Computed values

- As6Mg4Rh7 (Im-3m, No. 229), Mn substituting for Mg (Mn_Mg), substitution level 1/8: optB88-vdW density of states within about 0.4 eV of the Fermi level 0.377 states/eV per atom, spin polarisation near the Fermi level -2.46 %, net spin moment of the cell 4.322 μB, largest spin moment on one atom 4.171 μB